First-principles data

* CaO2H2 [Pna2_1, #33]: r2SCAN+D3 calculated least direct gap 4.92 eV
* NaC7 [Cmmm]: r2SCAN+rVV10 magnetic moment 0.00 μB/atom
* CoBiO4 [Imma, #74]: r2SCAN+U density 6.94 g/cm³, energy above competing phases 147 meV/atom
* Al4Sc4YGd [P-4n2, #118]: DFT-r2SCAN density 3.90 g/cm³, energy above competing phases 31 meV/atom, cohesive energy 4.24 eV/atom, states at Fermi level 0.56 per eV per atom
* KCuCr2O8 [C2/m]: r2SCAN+U (remark: the magnetic order is undecided) largest atomic moment 1.01 μB, magnetisation 0.13 T, lead of parallel spins over the best other order -0.3 meV per magnetic atom
* grattarolaite (Fe3O7P): DFT-PBE density 3.97 g/cm³, energy above competing phases -4 meV/atom, cohesive energy 5.21 eV/atom [lab value: density = 4.06 g/cm³ (single crystal, 298 K, X-ray diffraction)]
* La2O2CN2 [P-3m1, #164]: DFT-r2SCAN calculated least direct gap 4.21 eV
* NaPF6 [P-31c, #163]: DFT-r2SCAN formation energy -2.96 eV/atom
* KPd3BiS2 [R-3m]: DFT-r2SCAN density 6.73 g/cm³, energy above competing phases 140 meV/atom, cohesive energy 3.55 eV/atom, states at Fermi level 0.19 per eV per atom
* PbBO3 [R-3, #148]: DFT-r2SCAN formation energy -1.87 eV/atom
* Bi2LiSbO6 [R3, #146]: DFT-HSE06 formation energy -1.38 eV/atom
* CoFeP [P4_2/mmc, #131]: DFT-r2SCAN formation energy -0.28 eV/atom
* YLiCs2Sb2 [P4_2/nmc, #137]: DFT-r2SCAN formation energy -0.91 eV/atom
* Mn3Cs2Se4 [Ibam, #72]: DFT-PBE formation energy -0.84 eV/atom
* Ti2FeAl [Fm-3m]: DFT-PBE formation energy -0.28 eV/atom
* Cu2BiSr4TlO10 [I4/mmm, #139]: DFT-r2SCAN (remark: the magnetic order is undecided) largest atomic moment 0.22 μB, magnetisation 0.04 T, size of the spin polarisation at Fermi level 42 %, lead of parallel spins over the best other order 6 meV per magnetic atom
* Pb2CuGe2O7 [C2/c]: DFT-r2SCAN density 6.38 g/cm³, cohesive energy 4.54 eV/atom
* SrSiB2O6 [C2/c]: DFT-PBE calculated least direct gap 5.29 eV
* In3Li3K2O7 [P31m, #157]: DFT-r2SCAN volume 12.9 Å³/atom
* WCr2N4 [Fd-3m, #227]: DFT-PBE magnetic moment 0.00 μB/atom
* MgLi4S3 [P-43m, #215]: DFT-HSE06 calculated least direct gap 2.15 eV
* AcNaO2 [R-3m, #166]: DFT-r2SCAN formation energy -2.73 eV/atom
* Cs2GeF6 [Fm-3m, #225]: PBE0 formation energy -2.90 eV/atom
* Cd2SiS4 [I-4, #82]: DFT-r2SCAN volume 23.2 Å³/atom